An O atom (bonded to S, and to Hf of the surface; one of 2 alike) of intact adsorbed SO2 on hydroxylated monoclinic HfO₂(1̄11) surface (2.3 terminal OH/nm², 2.3 bridging OH/nm²) (coverage 0.76 per nm²) was studied in r²SCAN+rVV10, where its O-S bond distance equals 1.51 Å, its O(adsorbate)-Hf(surface) bond distance equals 2.25 Å and its Δz above the uppermost heavy atom of the adsorbate-free surface equals 0.4 Å.
Within r²SCAN+rVV10, an O atom (in OS; bonded to S, and to Ta of the surface) of reacted SOCl2 (split into OS (on Ta) and 2 × Cl (on Ta)) on distorted, bare (100) slab of cubic TaN (coverage 0.65 per nm²) (remark: the thin slab distorts; the surface is metastable, as it has a lower form; other products may be lower) is found to have an O-S bond distance of 1.68 Å, an O(adsorbate)-Ta(surface) bond distance of 1.95 Å and a Δz above the uppermost heavy atom of the adsorbate-free surface of 1.4 Å.